Sb6S2Te7 (P-1)
functional: vdW-DF-cx
theoretical E_LUMO − E_HOMO: 0.018 eV

Si2GeSn (P-3m1), neutral V_Si defect (next to 1 Ge and 3 Sn), supercell of 32 atoms
functional: r2SCAN meta-GGA
avg. 1NN radial relaxation around the defect (+ outward, − inward): -0.171 angstrom
maximum displacement of a host atom from its unrelaxed position: 0.178 angstrom

ZnFePO5 (P-1), As_P defect, 1/4 substitution
functional: HSE06 hybrid DFT
substitutional energy: 3.93 eV

Sc3GaAl2N6 (P-3m1), neutral Sc_Ga defect, 48-atom supercell, referenced to the pure elements
functional: MACE-MPA-0 (machine-learned potential)
defect formation energy: -3.45 eV

WMoCu2Al8 (P312), In substituting for Al (next to 6 Al, 3 Cu and 3 W), 1 in 24
functional: vdW-DF3-opt1
near-Fermi-level density of states (DOS, window half-width ≈ 0.4 eV): 0.575 states/eV per atom

CaLa2Ni2 (Cmmm)
functional: HSE06 hybrid DFT
near-Fermi-level density of states (DOS, window half-width ≈ 0.2 eV): 0.713 states/eV per atom

BaPd6Si4 (P-6m2), Ga_Si defect (8-fold site), 1/12 substitution
functional: BEEF-vdW
near-Fermi-level density of states (DOS, window half-width ≈ 0.4 eV): 0.413 states/eV per atom

(010) YWN3 surface (Ama2), thickness t = 21.7 Å
functional: HSE12
theoretical min. direct gap: 3.022 eV